| compound | space group | case | theory | remark | result |
|---|---|---|---|---|---|
| HfZrO4 | Pc | Si on Hf's site next to W on Hf's site, polar orthorhombic phase, Hf and Zr in alternate (001) planes, charge +1, spin 1/2, about C1 symmetry | DFT-HSE06 | - | sum of Hf atomic spin populations 0.01 electrons; sum of O atomic spin populations 0.20 electrons; sum of Si atomic spin populations 0.00 electrons; sum of W atomic spin populations 0.75 electrons; sum of Zr atomic spin populations 0.03 electrons |
| monoclinic hafnium dioxide | - | substitutional Sn on the Hf site neighboring substitutional S on the O site, -1 charge state, spin-1/2, at the O site with 3 Hf neighbors at an average distance of 2.08 Å, near-C1 symmetry | DD-PBE0 on HSE06 geometries | this charge is never the stable one | sum of Hf atomic spin populations 0.11 electrons; sum of O atomic spin populations 0.39 electrons; sum of S atomic spin populations 0.15 electrons; sum of Sn atomic spin populations 0.35 electrons |